Simulation summary

When a neutral Se vacancy defect (Vac_Se) in BaTeSe₂ in #15 (32-atom cell) is calculated with r2SCAN, the calculated widest band gap in the vicinity of the Fermi level is 0.817 eV and the calculated energy of the lowest unoccupied state relative to the highest occupied state is 0.817 eV.
We ran B3PW91 on a Hg-on-Ga substitution (Hg_Ga) (site 1 of 3) in Ga₃InTe₃Se in #156 (1 in 12) and found that its calculated widest band gap in the vicinity of the Fermi level is 0.614 eV and its calculated energy of the lowest unoccupied state relative to the highest occupied state is 0.000 eV.
When a neutral Se vacancy defect (Vac_Se) (site 2 of 6) in ScSb₃Se₆ in #1 (30-atom cell) is calculated with CAM-B3LYP, the calculated widest band gap in the vicinity of the Fermi level is 1.903 eV and the calculated energy of the lowest unoccupied state relative to the highest occupied state is 1.903 eV.
We ran HSEsol on Mg substituting for Al in AlNbO4 in P2/c (1 in 8) (remark: doubtful: the k-mesh, or the interpolation on it, may be too coarse) and found that its calculated widest band gap in the vicinity of the Fermi level is 4.633 eV, its cell spin magnetic moment is 0.255 Bohr magnetons and its largest on-site spin moment is 0.029 Bohr magnetons.
We ran HSE06 on a Ba-on-Rb substitution (Ba_Rb) in RbCsBr₂F₂ in #107 (1 in 5) and found that its calculated widest band gap in the vicinity of the Fermi level is 1.981 eV, its calculated energy of the lowest unoccupied state relative to the highest occupied state is 1.981 eV, its cell spin magnetic moment is 1 Bohr magnetons and its largest on-site spin moment is 0.445 Bohr magnetons.
When a Cr-on-Zn substitution (Cr_Zn) in 2H-ZnS (25% Cr) is calculated with HSE06, the calculated widest band gap in the vicinity of the Fermi level is 0.272 eV, the calculated energy of the lowest unoccupied state relative to the highest occupied state is 0.000 eV, the cell spin magnetic moment is 4 Bohr magnetons and the largest on-site spin moment is 3.714 Bohr magnetons. Experimentally, undoped ZnS (2H, P63mc) has a band gap of 3.91 eV (2 K, gap at Gamma).
When neutral Se on the Sb site (Se_Sb) in β-KP₂SbSe₆ (40-atom cell) is calculated with CAM-B3LYP (remark: doubtful), the calculated widest band gap in the vicinity of the Fermi level is 3.615 eV.
We ran DD-r2SCANH on Ni₃Cs₂S₄ in #194 and found that its calculated widest band gap in the vicinity of the Fermi level is 2.632 eV and its calculated energy of the lowest unoccupied state relative to the highest occupied state is 2.632 eV.